Simulation summary

Mg3PtSi3Ge2 in P-62m, hexagonal / r²SCAN / E_f -0.17 eV/atom
AuGeP in P3m1, trigonal / SOGGA / E_f 0.03 eV/atom
PtCoSi in P4/nmm, tetragonal / r²SCAN-L / E_f -0.45 eV/atom
HfZnIn2 in P4/mmm, tetragonal / optB86b-vdW / E_f -0.14 eV/atom